Calculated properties

EAM (force field) run on CuAl5 [Pmmm] (remark: without LO-TO splitting) finished: highest phonon wavenumber at q = 0 (without LO–TO splitting) = 291 cm^-1
r2SCAN+D3(BJ) run on Zn3Ga3Te2SeI3 [#157] (remark: without LO-TO splitting) finished: highest phonon wavenumber at q = 0 (without LO–TO splitting) = 286 cm^-1
DFT (PBEsol) run on MgTlBiCl6 [#149], (11-20) plane strained biaxially by -2.4% (remark: without LO-TO splitting) finished: highest phonon wavenumber at q = 0 (without LO–TO splitting) = 276 cm^-1
PET-OMAD-S (machine-learned potential) run on Ca2WSe5 [C2] (remark: without LO-TO splitting) finished: highest phonon wavenumber at q = 0 (without LO–TO splitting) = 300 cm^-1
HISS run on CaPtSn [#129] (remark: without LO-TO splitting) finished: highest phonon wavenumber at q = 0 (without LO–TO splitting) = 201 cm^-1
PET-MAD-S 1.6 (machine-learned potential) run on Nb3V2Cr [#65], (001) plane strained biaxially by +3.6% (remark: without LO-TO splitting) finished: highest phonon wavenumber at q = 0 (without LO–TO splitting) = 242 cm^-1
PET-OMAD-S (machine-learned potential) run on Ga3Al2BAs6 [#156], (0001) biaxial strain, ε∥ = +1.6%, ε⊥ = 0 (remark: without LO-TO splitting) finished: highest phonon wavenumber at q = 0 (without LO–TO splitting) = 610 cm^-1
DFT (PBEsol) run on AgVF6 [#12], uniaxial strain ∥ [010]: +1% (remark: without LO-TO splitting) finished: highest phonon wavenumber at q = 0 (without LO–TO splitting) = 620 cm^-1